{"formula": "coherently strained V on Ir(110)", "xc": "rev-vdW-DF2", "remark": "the same calculation in r2SCAN+rVV10 missed its lab check on wetting", "formation energy per atom of monolayer 1 relative to the unstrained bulk metal (negative = wetting) [eV]": -1.09, "formation energy per atom of monolayer 2 relative to the unstrained bulk metal [eV]": 0.34, "formation energy per atom of monolayer 3 relative to the unstrained bulk metal [eV]": -0.25, "areal energy cost of depositing the first monolayer from the bulk metal (negative if favorable) [J/m²]": -1.65, "energy per atom to bury the first monolayer beneath the top substrate layer [eV]": -0.24}
{"formula": "pseudomorphic Mg on bare TaC(100)", "xc": "r2SCAN+rVV10", "remark": "this method missed its lab check on wetting", "formation energy per atom of monolayer 1 relative to the unstrained bulk metal (negative = wetting) [eV]": -0.28, "formation energy per atom of monolayer 2 relative to the unstrained bulk metal [eV]": -0.03, "formation energy per atom of monolayer 3 relative to the unstrained bulk metal [eV]": 0.04, "areal energy cost of depositing the first monolayer from the bulk metal (negative if favorable) [J/m²]": -0.45, "adsorption energy per atom of the first monolayer, free-atom reference (positive = exothermic) [eV]": 2.09}
{"formula": "pseudomorphic Cu on Nb(110)", "xc": "GGA-PBEsol", "remark": "the same calculation in r2SCAN+rVV10 missed its lab check on wetting", "formation energy per atom of monolayer 1 relative to the unstrained bulk metal (negative = wetting) [eV]": -0.05, "formation energy per atom of monolayer 2 relative to the unstrained bulk metal [eV]": 0.22, "formation energy per atom of monolayer 3 relative to the unstrained bulk metal [eV]": 0.36, "areal energy cost of depositing the first monolayer from the bulk metal (negative if favorable) [J/m²]": -0.10, "adsorption energy per atom of the first monolayer, free-atom reference (positive = exothermic) [eV]": 4.12, "energy per atom to bury the first monolayer beneath the top substrate layer [eV]": 0.75}
{"formula": "coherently strained Zn on Hf(0001)", "xc": "rev-vdW-DF2", "remark": "the same calculation in r2SCAN+rVV10 missed its lab check on wetting", "formation energy per atom of monolayer 1 relative to the unstrained bulk metal (negative = wetting) [eV]": -0.31, "formation energy per atom of monolayer 2 relative to the unstrained bulk metal [eV]": -0.02, "formation energy per atom of monolayer 3 relative to the unstrained bulk metal [eV]": -0.01, "areal energy cost of depositing the first monolayer from the bulk metal (negative if favorable) [J/m²]": -0.57, "adsorption energy per atom of the first monolayer, free-atom reference (positive = exothermic) [eV]": 1.41, "energy per atom to bury the first monolayer beneath the top substrate layer [eV]": 0.45}